Calculated properties

harmonic transition-state theory on RPBE//rev-vdW-DF2 gives the reaction HCOOH* → HCO* + OH* on Ru(10-15) precovered with 1.2 dmpd per nm² (1.69 nm² cell, dmpd: 2,4-dimethylpentadienyl) (remark: any barrier to entering the layer is left out) a log10 of the reactive sticking probability at 300 °C, assuming no blocking by the layer of -4.1. r2SCAN+rVV10 gives Sc-doped m-ZrO2 (P21/c), 12.5 cat% Sc, with 3.12% compensating O vacancies (clamped to the polar phase's (111) plane at +2% biaxial strain, in its own lowest orientation, one quasi-random Zr28Sc4O62 cell) a cell volume normalized per cation site of 33.99 Å³ and a (σxx + σyy)/2 with z along the plane normal, tensile positive of -1.6 GPa. binary-encounter-Bethe (BEB) theory on G0W0 levels//ωB97X-D3(BJ) predicts that gaseous SiI(NMe2)2 (name: bis(dimethylamido)iodosilicon) (remark: not checked against measurements) has an electron energy at which the ionization cross section peaks of 66 eV. PBEsol on HSE06 geometries gives B on Al's site next to Mg on Al's site in wurtzite AlN (space group P63mc) (charge +1, spin 1, about Cs symmetry, nucleus: Al with 4 N at 1.87 to 1.91 Å, 6.03 Å from the atom with the most spin) (remark: the isotropic part lacks core polarization) an a_iso(²⁷Al) of -7.78 MHz and an axial part b of the aluminum-27 hyperfine interaction (A∥ = A_iso + 2b) of 0.52 MHz. r2SCAN-D4/SMD//B3LYP-D4 predicts that the aqueous cleavage of the Si-N bond of Si(OPO(OH)2)(OH)2-NHSiH3 (a cluster model of nitride in phosphoric acid) by two HF (3 further explicit waters, etchant at 1 mol/L, its parts already together, associative path) (remark: this method missed its lab check; ωB97M-V's Si-N barriers are far below those from measured etch rates) has a Δ‡G at 25 °C (greatest increase from the reactants or any preceding local minimum) of 35.4 kJ/mol and a log10 of the pseudo-first-order Eyring rate constant per bond in s⁻¹ at 25 °C and 1 mol/L preassociated etchant of 6.6. r2SCAN molecular dynamics gives one impact of a neutral 5 eV Cl atom on F-terminated Si(100)-(2×1) (one F per dimer atom) (incident along the normal, aimed at a point 0.1 Å from the highest Si atom, on a line that passes 0.59 Å from F 1.5 Å above the top and 0.10 Å from Si at the top, slab at 0 K, depths below the host's highest atom, negative above it) (remark: one trajectory, not a mean) a kinetic energy of the target slab 90.1 fs into the simulation of 2.82 eV, a kinetic energy of the target slab 118 fs into the simulation of 3.58 eV, a kinetic energy of the target slab 197.8 fs into the simulation of 2.31 eV, a kinetic energy of the target slab 239.4 fs into the simulation of 3.41 eV, a kinetic energy of the target slab 279.4 fs into the simulation of 3.98 eV and a kinetic energy of the target slab 360.5 fs into the simulation of 3.06 eV. PBEsol gives one Ir adatom on the clean monoclinic ZrO2(-111) surface (unreacted with the surface) (remark: the same calculation in r2SCAN+rVV10 missed its lab check; rests on an intact structure that is metastable against reacting with the surface) an atomic binding energy to the surface, referenced to the atom in vacuum (positive if bound) of 3.80 eV. rev-vdW-DF2 predicts that an ordered monolayer of the alcohol C10H5F17O (R-OH → RO* + ½ H2, R = 1H,1H,2H,2H-perfluorodecyl) on pristine Co(0001) (3.81 molecules per nm², 2 per cell) (remark: not checked against measurements) has a monolayer formation energy per molecule from the uncoated substrate and the vapor (negative values favorable) of -1.38 eV, an areal reaction energy ΔE/A (uncoated surface and gas as reference, ΔE < 0 favorable) of -5.3 eV/nm² and a φ (uncoated substrate) of 5.23 eV. r2SCAN gives an O atom (bonded to 3 In and 1 Zn; 3.28 Å from the defect) at interstitial H (charge -1; as a hydroxyl; nearest metals Zn at 2.3 Å, Zn at 2.6 Å, In at 2.7 Å, In at 2.7 Å and In at 3.0 Å) in a-In-Zn-O (cation ratio In:Zn = 5:1) (remark: such values missed their lab check; a learned potential made the glass; it may ionize in a larger cell; metals trap two of the electrons, and in HSE06 such forms are almost never as stable as charge +1; includes a lasting rearrangement of the glass; the sign means little, as η is near 1) a ¹⁷O quadrupolar coupling constant C_Q of 1.27 MHz and an asymmetry parameter η of the electric field gradient tensor of 0.94. RPBE//rev-vdW-DF2 gives the loss of one Br atom from adsorbed MoBr4 to the Mo(110) surface, leaving MoBr3* and Br*, at a zinc precoverage of 14.3 atoms per nm² (1.12 nm² cell) a reaction barrier measured from the adsorbed reactant of 0.66 eV and an apparent activation barrier, referenced to the gas-phase reactant of -0.11 eV. HSE06 gives H interstitial in an amorphous In-W mixed oxide (In:W = 5:1 by moles of metal) (remark: a learned potential made the glass; probably too shallow; leaves out levels buried in the valence band) a standard deviation over sites of the occupied Kohn-Sham level of H, charge -1 of 0.22 eV. r2SCAN gives the NbOI2-type NbOBr2 monolayer (at -1% biaxial strain, in a form with the cell's two metals shifted opposite ways, on the polar form's lattice) (remark: not checked against measurements) an E_tot − E_tot(polar) of 5.05 meV per 8-atom cell. r2SCAN on HSE06 geometries gives a pair made of N on the O site and Ga on the Hf site (NO–GaHf) in ZrHfO4 (space group Pc) (polar orthorhombic phase, Hf and Zr in alternate (001) planes, charge +1, spin 1/2, on the O site with 2 Hf and 1 Zr at a mean 2.11 Å, about C1 symmetry, nucleus: O with 2 Zr at 1.97 to 2.04 Å, 2.79 Å from the atom with the most spin) (remark: in a test radical the isotropic part was over 25% off the all-electron value) a ¹⁷O isotropic hyperfine coupling constant of -6.82 MHz and a ¹⁷O dipolar hyperfine coupling T (A∥ = a_iso + 2T) of -3.63 MHz. harmonic transition-state theory on optB88-vdW//rev-vdW-DF2 predicts that the elementary step SiH4* → SiH3* + H* on the F-precovered (10.1 per nm²) Si-terminated PtSi(011) surface, axes b < a < c (1.58 nm² cell) (remark: the same calculation in rev-vdW-DF2 missed its lab check on clean surfaces' barriers; the layer has a lower arrangement that the search missed; the surface itself rearranges; counts from the reactant's rearranged layer; the top may be too high, as its layer is in a higher form than the reactant's; may include a further rebuilding of the surface; the barrier may be too low, as DFT didn't follow the whole path) has a log10 of the reactive sticking probability at 300 °C, assuming no blocking by the layer of -10.3. ωB97M-V/SMD//B3LYP-D4 with no outer waters predicts that the aqueous conversion of [Cu(H2P2O7)(H2O)2]⁻ (distorted T-shaped, singlet, ligand bound by 1 phosphoryl O, protonated at phosphoryl O ×2) to [Cu(H2P2O7)(H2O)3]⁻ (tetrahedral, singlet, ligand bound by 1 phosphoryl O, protonated at phosphoryl O ×2) (balanced by liquid water; ligand, in any protonation state: pyrophosphate) (remark: not checked against measurements) has a ΔG°(25 °C) of 9.8 kJ/mol. TASK predicts that Si_i near the SiO2/Si3N4 interface (2.3 Å into the amorphous Si3N4 from interface 1, bonded to 2 N at charge +2, bonded to 1 N + 3 Si at charge -2) (remark: one site in one model; includes a wider rearrangement of the stack; its rebonding leaves an atom further out short of a bond; the same calculation in HSE06 missed its lab check) has an effective correlation energy U_eff at charge state 0 of 0.15 eV. r2SCAN+rVV10 predicts that the reaction Si-O + NH3 → Si-NH2 + H-O of one molecule with one Si-O bond in vitreous La2Si2O7 (at one 1.64 Å bond picked for a low product, with the attacked Si bonded to 4 O, and the leaving O to 1 Si and 2 La at angles of 86° and 165° to the bond, in the product) (remark: a learned potential made the glass; other bonds change too) has a Bader charge on Si at the site of attack of 3.19 e, a leaving O Bader charge of -1.36 e, a QTAIM charge of the molecule's N atom of -1.65 e and a net Bader charge on the transferring H of 0.64 e. TASK gives vacant O site near the boundary between non-crystalline SiO2 and non-crystalline InGaZnO4 (0.1 Å into the amorphous SiO2 from interface 2) (remark: one site in one model; a metastable level in HSE06; a nearby site is lower; a lower state of another sort isn't counted; the same calculation in HSE06 missed its lab check) a thermodynamic charge-state transition energy (+2/+1) measured from the valence band top of amorphous InGaZnO4 of 1.83 eV. PBEsol on HSE06 geometries gives a pair made of Ti on the Ga site and Al on the Ga site (TiGa–AlGa) in β-Ga2O3 (space group C2/m) (charge 0, spin 1/2, on the Ga site with 6 O at a mean 2.00 Å and the Ga site with 6 O at a mean 2.00 Å, about C1 symmetry, nucleus: Ga with 6 O at 1.93 to 2.08 Å, 3.08 Å from the atom with the most spin) a ⁶⁹Ga quadrupole coupling constant of 7.58 MHz and a N↑ − N↓ in the atom's Voronoi cell of 0.015 electrons. rev-vdW-DF2 gives the band of the skeletal bend at CH bonded to two C and O (mixed with the skeletal bend at Hf bonded to five O; the lower in wavenumber of 2 such; one mode per cell) at the reacting site after the step O-H* + Hf(OiPr)4 → O-Hf(OiPr)3* + iPrOH on α-cristobalite SiO2(101) surface with 4.9 single silanol groups per nm² (1.6 nm² cell) (remark: such values missed their lab check in r2SCAN+rVV10; the product may have lower forms) a band position (harmonic approximation) of 338 cm⁻¹. r2SCAN predicts that Rh2Si (space group Pnma) (Co2Si-type structure, axes b < a < c, in tension along [010], other stresses relaxed) (remark: not checked against measurements; approximate; only a few wavevectors were tested) has a soft-phonon-limited theoretical strength (true stress) of 16.7 GPa and a tensile ε_eng at instability onset of 10.3 %. harmonic transition-state theory on optB88-vdW//rev-vdW-DF2 gives the reaction Rh(CH2CHCHCH2)(Cp)* → Rh(CH2CHCHCH)(Cp)* + H* on Rh(111) precovered with 1.9 (Cp) per nm² (1.57 nm² cell) (remark: the same calculation in rev-vdW-DF2 missed its lab check on clean surfaces' barriers; may be too fast, as any rise to the separated fragments isn't counted) a log10 of the reactive sticking probability at 300 °C, assuming no blocking by the layer of 0.0. RPBE on rescaled r2SCAN geometries predicts that a suspended (111)-oriented film, 0.76 nm in thickness, of CoSi (space group P213) (12 atomic layers, unlike faces with the top one Co-terminated and cut 0.71 Å above the next Si layer, with 3 F atoms/nm² adsorbed in an ordered layer on the top face) (remark: functionals differ widely on its moments) has an electronic density of states D(EF) per atom of the conducting material of 0.675 states/(eV atom). HSE06 on r2SCAN geometries predicts that a Zn atom (bonded to 4 O; 2.92 Å from the defect) at interstitial H (charge -1; as H on metal; nearest metals Ga at 1.5 Å, Zn at 2.8 Å, Zn at 2.9 Å, Ga at 3.1 Å and Ga at 3.2 Å) in amorphous Ga-Zn oxide (Ga:Zn = 1:1) (remark: such values missed their lab check; a learned potential made the glass; usually not the lowest form at this charge) has a ⁶⁷Zn quadrupole coupling constant (C_Q) of -21.9 MHz.